Calculated properties

Formula & Space group & Theory & Remark & Formation energy [eV per atom] \\
\hline
monoclinic CoGe4Pt3 & Pm & OFR2 & doubtful: it includes the strain energy of another functional's geometry & -0.42 \\
trigonal Ag2RbSe2Tl & P-3m1 & LDA & - & -0.43 \\
tetragonal C2CoFeNi4Zn2 & I4/mmm & HSE06 & - & 0.15 \\
trigonal S4Sn3Te2 & P3m1 & MACE-MPA-0 (machine-learned potential) & doubtful: it includes the strain energy of another functional's geometry & -0.25 \\
monoclinic Cd8Cu & C2/m & PET-OMat-S (machine-learned potential) & - & 0.02 \\
orthorhombic Al3Rh5 & Cmmm & MACE-MPA-0 (machine-learned potential) & - & -0.75 \\
tetragonal Cd5Cu & P4/mmm & r2SCAN & - & 0.06 \\
β-zinc pyrovanadate & - & PBEsol & - & -2.08 \\
cubic MnNi4Y & F-43m & RPA@PBEsol & doubtful: it includes the strain energy of another functional's geometry & -0.31 \\
rhombohedral Co2CuGa4Ir & R-3m & PBEsol & - & -0.25 \\
MgCuCl3 & R-3 & HSE06 & - & -1.44 \\
trigonal Cu3S5Sc3Se & P31m & PBEsol & - & -1.31 \\
VSn2S6 & C2/m & HSE06+D3(BJ) & - & -0.72 \\
Rb4ZnCdGeSn & Cm & HSE06 & - & -0.15 \\
orthorhombic Au2Ta & Immm & PBEsol & - & -0.10 \\
cubic GeHfO3 & Pm-3m & PBEsol & doubtful: two programs disagree under PBEsol & -2.14 \\